{"compound": "α-Al2O3", "space_group": "R-3c, rhombohedral", "system": "antimony-on-aluminum substitution (SbAl), charge state 0, defect concentration 1×10²⁰ cm⁻³, orientational average", "method": "PBEsol (partly with r2SCAN force constants) + T-matrix and Boltzmann transport", "remark": "the same calculation in r2SCAN missed its lab check; may not be converged in the phonon mesh", "lattice thermal conductivity at 300 K with defect scattering from the mass difference only [W m-1 K-1]": 28.0, "lattice thermal conductivity κL at 300 K including only the force-constant perturbation of the defect [W m-1 K-1]": 29.9}
{"compound": "ScPtIn", "space_group": "P-62m, hexagonal", "system": "after r2SCAN structural relaxation", "method": "r2SCAN", "areal ballistic conductance for transport normal to the (0001) plane [×10¹⁵ S/m²]": 0.615, "areal ballistic conductance for transport normal to the (10-10) plane [×10¹⁵ S/m²]": 0.370, "areal ballistic conductance for transport normal to the (11-20) plane [×10¹⁵ S/m²]": 0.366, "areal ballistic conductance for transport normal to the (10-11) plane [×10¹⁵ S/m²]": 0.611}
{"compound": "antipolar orthorhombic (Pbca) ZrO2 with Ti on 18.8% of the cation sites", "system": "stress-free, one quasi-random Zr26Ti6O64 cell", "method": "r2SCAN+rVV10", "average volume per cation [Å3]": 32.54}
{"compound": "IrSi", "space_group": "Pnma, orthorhombic", "system": "isolated 1.11 nm thick (100) slab, 12-atomic-layer slab, Si-terminated on both sides, unrelaxed spacing of 1.00 Å to the subsurface Ir layer", "method": "RPBE on rescaled r2SCAN geometries", "remark": "this method missed its lab check on elements' work functions", "workfunction ϕ [eV]": 4.81}
{"compound": "wurtzite ZnO", "space_group": "P63mc", "system": "Cu on Zn's site next to F on O's site, in its lowest form at each charge", "method": "HSE06", "remark": "not checked against measurements", "E(+1/0) - E_VBM [eV]": 2.13, "pressure coefficient of ε(+1/0) − EV [meV/GPa]": 1, "pressure coefficient of EC − ε(+1/0) [meV/GPa]": 15}
{"compound": "GaAs", "space_group": "F-43m", "system": "Sn on As's site at the antiphase boundary on (110), after sliding sideways from the ideal structure, charge -1, relative to its site in the bulk", "method": "r2SCAN (VASP)", "remark": "not checked against measurements; the reference site may not be converged", "E_seg (1.1 Å from the fault midplane, coordinated by 1 As + 3 Ga) [eV]": -0.543, "E_seg (3.0 Å from the fault midplane, coordinated by 4 Ga) [eV]": 0.081, "E_seg (5.0 Å from the fault midplane, coordinated by 4 Ga) [eV]": -0.030, "E_seg (7.0 Å from the fault midplane, coordinated by 4 Ga) [eV]": 0.064}
{"compound": "an O dangling bond (backed by one Al) near the interface of amorphous Al2O3 on monolayer WSe2", "system": "1.0 Å into the amorphous Al2O3 from interface 2", "method": "HSE06+D3(BJ)", "remark": "one site in one model; one charge is only metastable; a nearby site is lower; a lower state of another sort isn't counted; the defect moves or rebonds away from this site; this method missed its lab check", "thermodynamic charge transition level ε(0/-1) relative to the valence band maximum of monolayer WSe2 [eV]": -0.44, "transition level below conduction band of monolayer WSe2 (0/-1) [eV]": 2.19, "(0/-1) charge transition level above the a-Al2O3 VBM [eV]": 1.78, "trap depth below the conduction band of amorphous Al2O3, 0/-1 transition [eV]": 3.66}
{"compound": "Cu(dmap)2 adsorbed on Al-terminated θ-CuAl2(001) precovered with 3.8 CH3 per nm²", "system": "1.83 nm² cell, dmap: 1-dimethylamino-2-propoxide", "method": "rev-vdW-DF2", "remark": "the surface itself rearranges; the layer rearranges into a higher form than its reference, and a lower one may exist; the search may have missed a lower arrangement of the layer", "longest C-N bond length in the adsorbate [Å]": 1.49, "Cu–N bond distance in the adsorbate [Å]": 2.06}
{"compound": "reaction Ni(Cp)* → Ni* + (Cp)* on Ni-terminated δ-Ni2Si(100) (axes b < a < c)", "method": "RPBE//rev-vdW-DF2", "remark": "this method puts whole depositions too far uphill", "reaction energy at infinite separation of the adsorbed species [eV]": 0.31}
{"compound": "AlN(10-10) slab with each top Al terminated by a single NH2 and each top N by a single H", "system": "Al atom (in CH5AlN; bonded to N and C, and to 2 N of the surface) of the adsorbed product of the step N-AlMe2* + NH3 → N-AlMe(NH2)* + CH4 (earlier: AlMe3 monomer binds at N-H and loses Me as CH4), areal coverage of 1.08 per square nanometer", "method": "HSE06 ΔSCF on r2SCAN+rVV10 geometries", "remark": "its lab check passed, but had no case like this; the product may have lower forms", "binding energy offset of the aluminum 2p3/2 photoemission peak from the substrate's own peak [eV]": -0.10}
{"compound": "gas-phase ion-pair formation e⁻ + GeMe3(CH2tBu) → GeMe3⁻ + CH2tBu⁺ (rearranged) + e⁻", "method": "PBE0-D3(BJ)//ωB97X-D3(BJ)", "remark": "not checked against measurements", "Eth (thermochemical, 0 K) [eV]": 8.50}
{"compound": "Si0.5Ge0.5(100) with every Si–Ge dimer saturated by OH (on Si) and H (on Ge), adjacent dimers in a row oppositely oriented", "system": "surface Si atom (bonded to O and 2 Ge, and to O of the adsorbate; 1.1 Å below the adsorbate-free surface's top heavy atom) beside reacted MoO2Cl2 (split into Cl2MoO (on Ge and H) and O (on Ge and Si)), areal coverage of 0.82 per square nanometer", "method": "r2SCAN ΔSCF on r2SCAN+rVV10 geometries", "remark": "its lab check passed, but had no case like this; one random arrangement of the alloy; other products may be lower", "silicon 2p3/2 ionisation energy referred to the adsorbate-free surface's vacuum level after calibration against a single measured line [eV]": 105.20, "binding energy offset of the silicon 2p3/2 photoemission peak from the substrate's own peak [eV]": 1.57, "initial-state component of the Si 2p3/2 binding energy shift with respect to the substrate line [eV]": 0.85, "final-state term of ΔEB(Si 2p3/2) relative to the substrate peak [eV]": 0.72}